Simulation summary

Compound & Case & Theory & Remark & E$_m$ [eV] \\
\hline
C-type scandium(III) oxide & S$_{\mathrm{i}}$ migration, path: the lowest for long-range travel, charge +2 & DFT-r2SCAN & not checked against measurements & 1.24 \\